{"formula": "O2_ads → 2 O_ads on Ru(0001) (PF3 precoverage = 2.9 nm⁻²)", "case": "1.02 nm² cell", "xc": "optB88-vdW//rev-vdW-DF2", "remark": "not checked against measurements; an adsorbed state may be short-lived", "reaction energy with each species adsorbed separately [eV]": -3.74}